Calculated properties

intermetallic Mo3IrCuAl3 in P3m1 by DFT (LDA) -> density of states within about 0.2 eV of the Fermi energy 0.547 states/eV per atom
iron vanadium oxide Fe2V2O7 in Fdd2 by PBE+U -> maximum local spin moment 3.720 μ_B
strontium tin manganese oxide Sr2SnMnO6 in P4/mmm by DFT-PBE (remark: not the ground state) -> total magnetic moment per atom 0.30 Bohr magnetons per atom
molybdenum cobalt nickel silicide Mo2CoNiSi2 in R-3m, +0.75% uniaxial strain along [11-20] by PET-OMat-S (machine-learned potential) -> average volume per atom 14.7 A^3/atom